Cd4S2SeTe [Cm]
functional: PET-OMat-S (machine-learned potential)
average volume per atom: 29.5 Å^3/atom